Computed values

| compound | space group | system | method | remark | magnetic moment [μB per atom] |
|---|---|---|---|---|---|
| LaCoZn3 | Pm-3m | - | WC | - | 0.00 |
| PuRh2Si2 | I4/mmm | +2% biaxial strain parallel to (100) | PBEsol | not the ground state | 1.07 |
| HfZrIr2Co2In2 | P-4m2 | -0.8% biaxial strain parallel to (001) | HSE06 | - | 0.25 |
| VSnO4 | Pmc2_1 | - | r2SCAN+rVV10 | - | 0.17 |
| NbMnRuGa | F-43m | -4.5% biaxial strain in the (001) plane, other dimensions held | r2SCAN+rVV10 | - | 0.24 |
| Fe7Ni2 | P-3m1 | - | HSE06 | - | 2.48 |
| Mn2Fe5Zn | I4/mmm | - | optB88-vdW | doubtful | 0.82 |
| Fe6In2N | Fm-3m | - | PBEsol+SOC | - | 1.11 |